DFT results

Formula, Symmetry, Functional, Result
Bi2 O5 S1, P1, HSE06, calculated bandgap 3.3 eV
Au1 Ca2 Zn5, Cmcm, r²SCAN, average volume per atom 20 A^3/atom